## Ba2PdSn6 (P-3m1)
hybrid DFT (HSE06) results
N(E) within ~0.2 eV of EF: 0.321 states/eV per atom

## Ir5CuAl4 (P4/mmm)
hybrid DFT (HSE06) results
N(E) within ~0.2 eV of EF: 0.172 states/eV per atom

## Nb2Rh (I4/mcm), (101) surface plane, 8.0 Å film
vdW-DF-C09 results
N(E) within ~0.2 eV of EF: 1.192 states/eV per atom

## Y3CuAl3Si2 (P-62m), (10-10) surface, 17.8 Å film
DFT (r2SCAN) results
N(E) within ~0.2 eV of EF: 0.401 states/eV per atom

## UIr2Ge2 (P4/nmm)
HISS results
remark: not the ground state
N(E) within ~0.2 eV of EF: 0.328 states/eV per atom
DOS spin polarization near EF: 8.26 %
max. atomic spin moment ms: 2.108 μ_B

## HfTi2Ga2 (P4/mbm), (100) surface, 14.4 Å film
WC results
N(E) within ~0.2 eV of EF: 1.170 states/eV per atom

## ScTa2Ga4 (I4/mmm), (101) surface, 4.2 Å film
DFT (PBEsol) results
N(E) within ~0.2 eV of EF: 0.884 states/eV per atom

## PdNi3 (R-3m), (11-20) surface plane, 5.1 Å film
vdW-DF2 results
N(E) within ~0.2 eV of EF: 1.775 states/eV per atom
DOS spin polarization near EF: -79.58 %
max. atomic spin moment ms: 0.785 μ_B